Computed values

crystal & system & method & remark & mixing enthalpy ΔH$_{mix}$ with respect to GeSe and SnSe in the same 2D structure [meV/atom] \\
\hline
Sn3GeSe4 & sheet & revTPSS & doubtful: it includes the strain energy of another functional's geometry & 5.996 \\